LAK on r2SCAN geometries predicts that an O atom (bonded to 1 In, 1 Ga and 1 Zn; 2.72 Å from the defect) at an O vacancy holding one H (charge +1; as H on metal; the missing O was bonded to 1 Ga and 2 Zn; nearest metals Zn at 2.1 Å, Ga at 2.2 Å, Zn at 2.5 Å, Zn at 3.3 Å and Ga at 3.8 Å) in amorphous InGaZnO4 of low density (5.53 g/cm³) (remark: such values missed their lab check; a learned potential made the glass; includes a lasting rearrangement of the glass) has a ¹⁷O quadrupole coupling constant (C_Q) of 4.15 MHz.